DFT results

formula	space group	case	theory	average distance between the defect H atom and 2 neighboring F atoms [angstrom]	H...F separation between the hydrogen of the defect and the closest acceptor it points towards [angstrom]	bond length r(Na–H) in the defect centre [angstrom]	net integrated spin magnetization [μ_B]
CaF2	Fm-3m	Na on Ca's site next to interstitial H, charge 0, C2v symmetry	DFT (r2SCAN)	1.132	1.132	2.171	0